low-density amorphous structure of InGaZnO₄ at 5.24 grams per cubic centimetre, In atom (neighbours O at 2.05, 2.07, 2.08, 2.10 and 2.30 Å; nearest metal In at 3.39 Å; 5.14 Å from the defect) at an O vacancy (charge +1; the missing O was bonded to 2 In and 1 Ga; nearest metals In at 1.9 Å, In at 2.0 Å, Ga at 2.1 Å, Ga at 2.9 Å and In at 3.5 Å) by r²SCAN (remark: not checked against measurements; a learned potential made the glass; this method's Ga and In couplings were 30 to 70% too small in two measured radicals; the isotropic part lacks core polarization; this form is never the stable one in HSE06) → A_iso(¹¹⁵In) 75.8 MHz, smallest-magnitude principal value of the ¹¹⁵In hyperfine tensor 72.1 MHz, ¹¹⁵In hyperfine interaction along the principal axis of second-strongest coupling 72.7 MHz, largest-magnitude principal value of the ¹¹⁵In hyperfine tensor 82.8 MHz